Calculated properties

| crystal | space group | method | result |
|---|---|---|---|
| Sc3Mg3Pd2Au | P-62m | r2SCAN | field gradient Vzz (Au) 10.7 ×10²¹ V/m²; field gradient's asymmetry (Au) 0.00; quadrupole coupling size (Au) 141 MHz; highest NQR line (Au) 70.7 MHz |
| Y₆AuIn₅ | Cmmm | r2SCAN | field gradient Vzz (Au) 2.12 ×10²¹ V/m²; field gradient's asymmetry (Au) 0.91; quadrupole coupling size (Au) 28.1 MHz; highest NQR line (Au) 15.8 MHz |
| CaIrIn₆ | P4/mmm | r2SCAN | field gradient Vzz (Ir) -1.54 ×10²¹ V/m²; field gradient's asymmetry (Ir) 0.00 |
| VCrIrPt | Pmmm | r2SCAN | field gradient Vzz (Pt) 7.10 ×10²¹ V/m²; field gradient's asymmetry (Pt) 0.22 |
| La₂PtZn₅ | Cmcm | r2SCAN | field gradient Vzz (Pt) 36.1 ×10²¹ V/m²; field gradient's asymmetry (Pt) 0.26 |
| Fe₁₄IrGe | Cmmm | r2SCAN | field gradient Vzz (Ir) 22.1 ×10²¹ V/m²; field gradient's asymmetry (Ir) 0.21; quadrupole coupling size (Ir) 437 MHz; highest NQR line (Ir) 220 MHz |
| Sc₃PdPt₂In₃ | P6̄2m | r2SCAN | field gradient Vzz (Pt) 38.5 ×10²¹ V/m²; field gradient's asymmetry (Pt) 0.00 |
| CaPtGa₄ | Cmcm | r2SCAN | field gradient Vzz (Pt) 7.83 ×10²¹ V/m²; field gradient's asymmetry (Pt) 0.20 |
| Ba₁₂SrAu₅ | Immm | r2SCAN | field gradient Vzz (Sr) 2.07 ×10²¹ V/m²; field gradient's asymmetry (Sr) 0.55; quadrupole coupling size (Sr) 15.3 MHz; highest NQR line (Sr) 2.48 MHz |
| KAuCO₃ | Ibca | r2SCAN | field gradient Vzz (Au) -21.0 ×10²¹ V/m²; field gradient's asymmetry (Au) 0.44 |
| Ba6RhPt2Au | R3 | r2SCAN | field gradient Vzz (Rh) -1.64 ×10²¹ V/m²; field gradient's asymmetry (Rh) 0.00; field gradient Vzz (Au) -7.26 ×10²¹ V/m²; field gradient's asymmetry (Au) 0.00; quadrupole coupling size (Au) 96.0 MHz; highest NQR line (Au) 48.0 MHz |
| Y3NiPt2In3 | P-62m | r2SCAN | field gradient Vzz (Pt) 36.8 ×10²¹ V/m²; field gradient's asymmetry (Pt) 0.00 |